DFT results

- RbReCl6 in R-3, biaxially strained by -1% in the (10-10) plane: SevenNet-0 (machine-learned potential) lowest zone-centre optic mode frequency (negative when imaginary) 27.10 cm^-1
- KTlPb2Br6 in R3: PET-MAD-S 1.6 (machine-learned potential) lowest zone-centre optic mode frequency (negative when imaginary) 29.51 cm^-1
- W3MoS4Te4 in P3m1: PET-OMAD-S+D3(BJ) (machine-learned potential) lowest zone-centre optic mode frequency (negative when imaginary) 20.88 cm^-1
- TaW2Mo in Immm, at 16 GPa: PET-OMAD-S (machine-learned potential) lowest zone-centre optic mode frequency (negative when imaginary) 153.7 cm^-1
- Zr2RuIn in P4/mmm, at 16 gigapascals: DFT (PBEsol) lowest zone-centre optic mode frequency (negative when imaginary) 109.0 cm^-1
- black phosphorus in Cmce, under +1.5% shear between [100] and [001]: DFT-LDA lowest zone-centre optic mode frequency (negative when imaginary) 107.1 cm^-1
- Pt2SSe3 in Cm, at 6 gigapascals: rVV10 lowest zone-centre optic mode frequency (negative when imaginary) 91.09 cm^-1
- CsSr2F5 in I4/mmm: DFT (PBEsol) lowest zone-centre optic mode frequency (negative when imaginary) -50.24 cm^-1, average electronic part of the relative permittivity 2.284, isotropically averaged refractive index n(λ → ∞) 1.511, birefringence Δn (ne − no) -0.026
- Ti4C2SSe in P-6m2: DFT (PBEsol) lowest zone-centre optic mode frequency (negative when imaginary) 147.8 cm^-1, phonon-limited basal-plane resistivity at 300 K 15.92 μΩ·cm, phonon-limited resistivity along the c axis at 300 K 19.32 μΩ·cm, total EPC strength λ 0.106, electronic mean free path at T = 300 K 20.75 nm
- Zn4SSe2Te in Cmmm: SevenNet-l3i5 (machine-learned potential) lowest zone-centre optic mode frequency (negative when imaginary) -81.02 cm^-1
- CaAgAs in I4/mmm: HSE06 hybrid DFT lowest zone-centre optic mode frequency (negative when imaginary) 71.76 cm^-1
- Mo2WRu3Ni6 in C2/m, -1.2% biaxial strain in the (001) plane: DFT (PBEsol) lowest zone-centre optic mode frequency (negative when imaginary) 89.57 cm^-1
- 2H-AuAlO2 in P63/mmc: DFT (PBEsol) lowest zone-centre optic mode frequency (negative when imaginary) 58.34 cm^-1
- Be2F3I in Cm: HSE06+D3 lowest zone-centre optic mode frequency (negative when imaginary) 39.33 cm^-1
- RuPd2NiGe2 in P-4m2, +1% uniaxial strain parallel to [001]: PET-OMat-S (machine-learned potential) lowest zone-centre optic mode frequency (negative when imaginary) 70.46 cm^-1
- rhombohedral Al4C3 in R-3m, -2.4% uniaxial strain along [11-20]: r2SCAN meta-GGA lowest zone-centre optic mode frequency (negative when imaginary) 176.0 cm^-1, mean κ_lat (T = 300 K) 30.37 W/(m·K), lattice thermal conductivity perpendicular to the c axis at 300 K 31.79 W/(m·K), κph ∥ c at 300 K 27.53 W/(m·K), orientation-averaged phonon thermal conductivity at 300 K for isotopically pure material 30.43 W/(m·K)